compound & system & theory & remark & Bader effective charge of fluorine in the ground state [e] & q_Bader(F) with the core hole (hole charge included) [e] & increase in the adsorbate's Bader electron population with the core hole (an overestimate of the charge transfer) \\
\hline
dried amorphous SiO2, with strained, exposed Si and 1.4 free OH per nm² & F atom (in CF2; bonded to C; one of 2 alike) of reacted CF2 (inserted into a surface Si-O bond), coverage 0.69 per nm² & r²SCAN on r²SCAN+rVV10 geometries & one small patch, and a learned potential made the glass; the surface is metastable, as it has a lower form; other products may be lower & -0.67 & 0.06 & 0.27 \\